Computed values

With GGA-PBE, we obtain for monoclinic Ti3Ni5P4 [No. 6] an a of 5.944 Å, a lattice parameter b of 3.575 Å, a lattice constant c of 6.881 Å and a conventional-cell β of 90.50 °. With r2SCAN meta-GGA, we obtain for trigonal Ag2CuIn [No. 156] (external pressure of 5 GPa) a volume of 16.6 Å³/atom. With GGA-PBE, we obtain for trigonal Si2CGe [No. 156] ([11-20]–[1-100] shear strain: +3%) an average nearest-neighbor distance ⟨dNN⟩ of 2.054 Å, a minimum first-shell distance around C of 1.901 Å and a longest center-to-vertex distance in the C coordination polyhedron of 2.102 Å. With GGA-PBE, we obtain for tetragonal Hf3TiO8 [No. 115] (external pressure of 12 GPa) a volume of 10.3 Å³/atom. With GGA-PBE, we obtain for tetragonal RbKBrI [No. 123] (+1.2% isotropic strain within the (001) plane) an electron effective mass m* of 0.37 m0. With GGA-PBE, we obtain for monoclinic YIn3N4 [No. 12] (remark: doubtful: the gap is so narrow that the bands may be inverted) an electron effective mass m* of 0.08 m0. With RPBE, we obtain for orthorhombic KAlHf2S5O [No. 38] a calculated smallest valence-to-conduction band gap at the same k-point of 1.389 eV. With GGA-PBEsol, we obtain for a 2D sheet of ZrTe2 (remark: without LO-TO splitting) a highest-frequency Γ mode without LO–TO splitting of 218 cm-1.